First-principles data

PBE predicts that AuGaPAs in R3m, rhombohedral has an electronic density of states near the Fermi level (within about 0.2 eV) of 0.402 states/eV per atom and an average v_F of 6.078 10⁵ m/s. HSE03 predicts that iron metagermanate in C2/c, monoclinic ((001)-plane biaxial strain: +3%) has a magnetic moment of 0.80 μB/atom. PET-OMAD-S (machine-learned potential) predicts that InBPAs in P3m1, trigonal (remark: without LO-TO splitting) has a highest phonon wavenumber at q = 0 (without LO–TO splitting) of 798 cm⁻¹. PET-OMat-S (machine-learned potential) gives ordered Zr0.5Ti0.5O2 in I-4m2, tetragonal ((001)-plane biaxial strain: +1%) a mean atomic volume of 13.2 Å³ per atom.